With r2SCAN, we obtain for rhodium at the silicon position (Rh$_{\mathrm{Si}}$) in moly disilicide (#139) a relaxation volume (225-site supercell) of 5.3 Å³, a distance from the defect atom to the nearest Si atom of 2.46 Å, a displacement of the Rh defect atom from the center of its site of 0.13 Å and a Bader charge of the Rh defect atom of -0.84 e.
With r2SCAN molecular dynamics, we obtain for a recoiling N atom in trisilicon tetranitride (β-Si$_{3}$N$_{4}$, 182-atom supercell, T = 0 K, site not on a 3-fold axis, coordinated by 3 Si, initial velocity ≈3° from [$\bar{1}$010] and 55° from the vector to a bonded atom, N lying 4.1 Å along and 0.5 Å off the recoil line) (remark: not checked against measurements) a threshold displacement energy (for any lasting damage) of 16.4 eV and a threshold displacement energy (for a Frenkel pair, not necessarily of the struck atom) of 16.4 eV.
With LAK on r2SCAN geometries, we obtain for an O atom (bonded to 1 In and 2 Ga; 3.36 Å from the defect) at an O vacancy (charge 0; the missing O was bonded to 1 In and 2 Ga; nearest metals Ga at 1.6 Å, Ga at 1.7 Å, In at 2.0 Å, Ga at 3.0 Å and Ga at 3.3 Å) in amorphous In-Ga-Zn-O (In:Ga:Zn = 1:4:1) (remark: such values missed their lab check; a learned potential made the glass) a quadrupole coupling C_Q of ¹⁷O of 3.87 MHz.
Calculations on an adlayer of atomic O on Al/Rh-terminated RhAl(110) (1.01 nm² cell) with optB88-vdW//rev-vdW-DF2 (remark: not checked against measurements; the surface itself rearranges; at best metastable in rev-vdW-DF2; lies above a mixture of thinner and denser layers in rev-vdW-DF2; may be far too high, as forms that rebuild the surface were set aside) yield a mean formation energy per adsorbate (13.8 per nm², against O2(g)) of -2.73 eV.
With HSE06 ΔSCF on r2SCAN+rVV10 geometries, we obtain for a surface Hf atom (bonded to 6 O, and to N of the adsorbate; 1.7 Å below the adsorbate-free surface's top heavy atom) beside the adsorbed product of the step O-H* + O-Hf(NEtMe)3* → (O)2Hf(NEtMe)2* + HNEtMe (earlier: Hf(NEtMe)4 binds at O-H and loses NEtMe as HNEtMe) on hydroxylated monoclinic HfO2(-111), with 2.3 terminal OH and 2.3 bridging OH per nm² (coverage 0.76 per nm²) (remark: its lab check passed, but had no case like this; its calibration, in a metal, may not carry over; the product may have lower forms; less sure for a transition metal in a compound) a core-level Hf 4f7/2 binding energy (from the vacuum level of the adsorbate-free surface, calibrated to one measured line) of 21.36 eV.
With HSE06 on r2SCAN+rVV10 geometries, we obtain for the rock-salt phase of MgO ((111)-oriented film under +1% biaxial strain, space group R$\bar{3}$m) (remark: not checked against measurements) a computed band gap of 6.42 eV.
Calculations on amorphous Ta$_{4}$N$_{5}$ with one added Ir atom (inserted into the largest voids, then relaxed, average over sites) with PBEsol on r2SCAN geometries (remark: not checked against measurements; a learned potential made the glass; the glass settled further at some sites) yield a solution energy (against bulk Ir) of 0.75 eV.
With r2SCAN, we obtain for an H atom (neighbours Ga at 1.82 Å (which has 3 O); nearest O at 2.50 and 2.68 Å; H at 0.884 Å) at an O vacancy holding two H (charge +1; as H2; the missing O was bonded to 2 In, 1 Ga and 1 Zn; nearest metals Zn at 2.2 Å, Ga at 2.3 Å, In at 2.6 Å, In at 2.6 Å and Ga at 3.2 Å) in a-InGaZnO$_{4}$ at a low density of 4.75 g/cm³ (remark: a learned potential made the glass; this form is never the stable one in HSE06) a net s spin on the atom (in its PAW sphere) of 0.016 electrons.
With RPBE on r2SCAN geometries, we obtain for amorphous Ta$_{36}$Si$_{14}$N$_{50}$ with one added Ag atom (inserted into the largest voids, then relaxed, average over sites) (remark: the same calculation in r2SCAN missed its lab check; a learned potential made the glass; other atoms move most in some hops; some hops don't start from their lowest state; the glass settled further at some sites; single hops understate the barrier to diffusion) a barrier of the easiest single hop of 1.37 eV and a solution energy at the easiest hop's saddle (against bulk Ag) of 3.05 eV.
Calculations on a surface Mo atom (bonded to 10 Mo, and to S of the adsorbate; level with the adsorbate-free surface's top heavy atom; one of 2 alike) beside reacted BuSH (split into C4H9S (on Mo) and H (on Mo)) on pristine Mo(110) (at a coverage of 0.89/nm²) with PBEsol ΔSCF on r2SCAN+rVV10 geometries (remark: its lab check passed, but had no case like this; other products may be lower) yield a core-level Mo 3d5/2 binding energy (from the Fermi level, calibrated to one measured line) of 227.70 eV and a core-level Mo 3d5/2 binding-energy shift (relative to the substrate's own line) of -0.19 eV.
With CCSD(T)//PBE0-D3(BJ), we obtain for the gas-phase reaction WOF4(NCMe) → WOF4 + MeCN (NCMe: acetonitrile) a bond dissociation enthalpy at 298 K of 77.2 kJ/mol.
Calculations on Co migration by the interstitial mechanism in anatase TiO2 (I41/amd) (path: the lowest for long-range travel, charge +3) with PBEsol (remark: a rival form or path lies close; the supercell may bias an open shell's anisotropy; not checked against measurements) yield a lowest principal value of the saddle's elastic dipole less the ground state's orientation average (positive if it expands the crystal) of -0.2 eV, a middle principal value of the saddle's elastic dipole less the ground state's orientation average (positive if it expands the crystal) of 1.7 eV and a highest principal value of the saddle's elastic dipole less the ground state's orientation average (positive if it expands the crystal) of 3.9 eV.